| formula | space group | case | functional | remark | result |
|---|---|---|---|---|---|
| methylated amorphous SiO2 with 2.8 Si-CH3/nm² and 1.4 OH/nm² (model of SiOCH) | - | reaction [C4H9O3P]H* + RuO4 → [C4H9O3P]ORuO2(OH)* at a full inhibitor layer of butylphosphonic acid (bound by BuPO3H2 + OH* → PC4H10O3* + H2O; 0.7 per nm²), 1.45 nm² slab cell, gas phase at 10 Pa | transition-state theory on ωB97M-V//r²SCAN+rVV10 | not checked against measurements; its electronic state is in doubt; one patch of a glass that a learned potential made; the slab may have a lower form; with estimated vibrations | Ea(from adsorbed state, 250 °C) in the Arrhenius rate law 0.99 eV; log10 of the rate constant from the adsorbed state in s⁻¹ at 250 °C 2.9; common logarithm of the rate coefficient for the reverse process (per second) at 250 °C -17.6; log10 of the reactive sticking coefficient at 250 °C -9.8 |
| wurtzite Al0.67Sc0.33N containing 16.7 at.% lanthanum relative to total cations | - | (0001) film, +3% epitaxial strain, one Al24Sc16La8N48 SQS supercell | r2SCAN | not checked against measurements | unit-cell parameter a 3.526 angstrom; lattice parameter c 4.993 angstrom |
| gas-phase reaction GaH2(NEtMe) → GaH2(NHMe) + C2H4 | - | - | transition-state theory on ωB97M(2)//PBE0-D3(BJ) | not checked against measurements | common logarithm of the unimolecular rate coefficient in the high-pressure limit (s⁻¹), 200 °C -20.7; common logarithm of the unimolecular rate coefficient in the high-pressure limit (s⁻¹), 300 °C -14.7; common logarithm of the unimolecular rate coefficient in the high-pressure limit (s⁻¹), 400 °C -10.5 |
| amorphous In-Ga-Zn oxide (In:Ga:Zn = 1:3:2) | - | O atom (bonded to 2 Ga and 1 Zn; 3.95 Å from the defect) at interstitial H (charge +1; as a hydroxyl; nearest metals Ga at 2.5 Å, Zn at 2.7 Å, In at 2.8 Å, Ga at 3.4 Å and Ga at 3.4 Å) | HSE06 on r²SCAN geometries | such values missed their lab check; a learned potential made the glass | ¹⁷O quadrupole coupling constant (C_Q) 4.81 MHz |
| reaction TaCp(CO)* → Ta(Cp)* + CO* on Si-terminated TaSi2(10-12) | - | - | rev-vdW-DF2 | this method missed its lab check; the surface itself rearranges | activation barrier relative to the adsorbed reactant 0.50 eV |
| ZrCl4 + SiH2I2 → ZrCl3I + SiH2ClI (gas-phase ligand exchange) | - | - | ωB97M-V//ωB97X-D3(BJ) | not checked against measurements | enthalpy of reaction at 298 K 1.2 kJ mol⁻¹; Gibbs free energy of reaction at 100 °C and 1 bar -4.1 kJ mol⁻¹; Gibbs free energy of reaction at 200 °C and 1 bar -5.4 kJ mol⁻¹; Gibbs free energy of reaction at 300 °C and 1 bar -6.6 kJ mol⁻¹; Gibbs free energy of reaction at 400 °C and 1 bar -7.8 kJ mol⁻¹ |
| the gas-phase dissociative electron attachment e⁻ + WCl5(SMe2) → WCl4(SMe2)⁻ + Cl | - | - | ωB97M-V//ωB97X-D3(BJ) | not checked against measurements; far from the other functionals | minimum energy thermochemically required for the reaction at 0 K 0.33 eV |
| zinc-blende GaP | F-43m | O–vacancy defect pair (O_P–V_Ga), lowest-energy configuration for each charge state | HSE06 | not checked against measurements | charge-state transition level (-/2-) referenced to the VBM 0.84 eV; pressure coefficient of the energy separation from the VBM up to the (-1/-2) level -12 meV/GPa; d(EC − ET)/dp, -1/-2 level -7 meV/GPa |
| amorphous phase of In-Ga-Zn-O with 1:1:4 cation stoichiometry | - | In atom (bonded to 5 O; 3.40 Å from the defect) at an O vacancy holding two H (charge +2; as one H on metal and a hydroxyl; the missing O was bonded to 2 Ga and 1 Zn; nearest metals Ga at 1.8 Å, Zn at 1.9 Å, Ga at 2.0 Å, Ga at 3.2 Å and Ga at 3.4 Å) | r2SCAN | not checked against measurements; a learned potential made the glass; without the cell's charged background, about 0.2 eV higher per unit of positive charge; with the core hole its sign may differ | initial-state ΔBE(In 1s) vs. the In mean in the defect-free film 0.34 eV; defect-induced initial-state shift in the In 1s binding energy of the same atom 0.20 eV |
| bare Cu2O(111) surface | - | ordered monolayer of the amine C10H6F17N (R-NH2 → RNH2*, R = 1H,1H,2H,2H-perfluorodecyl) | r²SCAN+rVV10 on rev-vdW-DF2 geometries | not checked against measurements; a non-stoichiometric surface may be more stable; a small difference, which magnifies errors; at one density or more, includes a rearrangement of the surface; at one density or more, the reference surface relaxed to a lower form | incremental reaction energy per added molecule (1.61 → 2.15 nm⁻², negative if exothermic) -2.1 eV |
| yttrium–bismuth neutral-atom pair in isolation | - | head-on approach along the lowest potential curve found, at the stated c.m. energy | scalar-relativistic MP2 | not checked against measurements; lacks spin-orbit coupling, which matters here | distance of closest approach r0 at E = 1 eV 2.159 angstrom; distance of closest approach r0 at E = 3 eV 2.069 angstrom; distance of closest approach r0 at E = 30 eV 1.597 angstrom; distance of closest approach r0 at E = 100 eV 1.278 angstrom |
| Ir(111)-(2×2) with 0.25 ML of O in fcc sites | - | surface Ir atom (bonded to O and 9 Ir, and to Sn of the adsorbate; 1.2 Å below the adsorbate-free surface's top heavy atom) beside intact adsorbed Sn(NMe2)4, surface coverage 0.98 nm⁻² | PBEsol ΔSCF on r²SCAN+rVV10 geometries | its lab check passed, but had no case like this; partly dissociated, with a bond stretched by over 18% | Ir 4f7/2 BE (vs. EF, one-point calibration to experiment) 60.75 eV; Ir 4f7/2 binding energy shift relative to the substrate peak -0.06 eV |
| amorphous In-Ga-Zn oxide (In:Ga:Zn = 2:1:2) | - | O atom (bonded to 1 Ga and 3 Zn; 2.97 Å from the defect) at an O vacancy (charge 0; the missing O was bonded to 2 In and 2 Zn; nearest metals Zn at 1.6 Å, Zn at 1.7 Å, In at 1.9 Å, In at 2.6 Å and Ga at 3.4 Å) | r2SCAN | such values missed their lab check; a learned potential made the glass | ¹⁷O quadrupole coupling constant (C_Q) 2.29 MHz; electric-field-gradient (EFG) asymmetry η 0.80 |
| amorphous phase of In-Ga-Zn-O with 3:2:1 cation stoichiometry | - | O atom (bonded to 4 In; 3.94 Å from the defect) at an O vacancy holding two H (charge 0; as two H on metals; the missing O was bonded to 2 In, 1 Ga and 1 Zn; nearest metals Zn at 1.9 Å, Ga at 2.1 Å, In at 2.5 Å, In at 3.1 Å and In at 3.6 Å) | r2SCAN | such values missed their lab check; a learned potential made the glass | ¹⁷O quadrupole coupling constant (C_Q) -2.21 MHz; electric-field-gradient (EFG) asymmetry η 0.57 |
| indium gallium oxide (amorphous, 2 In per 1 Ga) | - | O atom (neighbours Ga at 1.84 Å (which has 4 O), In at 2.13 Å (5 O), In at 2.28 Å (5 O), In at 2.29 Å (6 O); 2.7 Å from the defect) at an O vacancy holding one H (charge +1; as H on metal; the missing O was bonded to 2 In and 1 Ga; nearest metals In at 2.0 Å, In at 2.1 Å, Ga at 2.8 Å, In at 3.1 Å and Ga at 3.2 Å) | LAK on r²SCAN geometries | such values missed their lab check; a learned potential made the glass; includes a lasting rearrangement of the glass; the sign means little, as η is near 1 | ¹⁷O quadrupole coupling constant (C_Q) 2.69 MHz; electric-field-gradient (EFG) asymmetry η 0.99 |
| gaseous TaH2F3 | - | name: trifluorodihydridotantalum | ωB97M-V//ωB97X-D3(BJ) | - | change in cation energy upon geometry optimization from the neutral structure (cation rearranges) -2.94 eV; energy change of the anion on relaxation from the neutral geometry -0.81 eV |